DFT results

Crystal & Symmetry & Case & Theory & d$_{NN}$(Sn–Al) at q = 0 [Å] & Distance of the Sn atom from the lattice site, charge 0 [Å] \\
\hline
ordered In$_{0.75}$Al$_{0.25}$As & P$\bar{4}$3m & substitutional tin impurity at the arsenic site (SnAs), an ordered alloy & r²SCAN+rVV10 & 2.61 & 0.10 \\
AlSb & F$\bar{4}$3m & substitutional tin impurity at the antimony site (SnSb) & HSE & 2.62 & 0.06 \\